Computed values

non-crystalline SiO$_2$ carrying 4.1 OH per nm² of surface, intact adsorbed imidazole, adsorption density 0.69 nm⁻² by r²SCAN on r²SCAN+rVV10 geometries (remark: one small patch, and a learned potential made the glass; the surface is metastable, as it has a lower form) -> shift of the vacuum level by the adsorbate (relative to the adsorbate-free surface) 0.11 eV